{"formula": "one F atom replacing one O atom in a-InGaZnO₄ at a reduced density of 5.53 g/cm³", "case": "mean over sites", "xc": "DD-PBE0 + transition-state theory with r2SCAN prefactors", "remark": "a learned potential made the glass; not checked against measurements; a lower hop is often missed; one hop doesn't show how mobile it is", "log10 Γ for the lowest-barrier hop of F to another site, Γ in s⁻¹, q = +1, 100 °C": -6.7, "log10 Γ for the lowest-barrier hop of F to another site, Γ in s⁻¹, q = +1, 250 °C": -1.0, "log10 Γ for the lowest-barrier hop of F to another site, Γ in s⁻¹, q = +1, 400 °C": 2.2}